First-principles data

cubic diamond (C), Be_C–N_C complex, charge +1, spin 1, about C3v symmetry, nucleus: C with 4 C at 1.54 Å, 3.8 Å from the atom with the most spin, mean of 6 alike | PBEsol on HSE06 geometries | A_iso(¹³C): 0.74 MHz | ¹³C anisotropic hyperfine parameter b (A∥ = a + 2b): 0.78 MHz | N↑ − N↓ in the atom's Voronoi cell: 0.010 electrons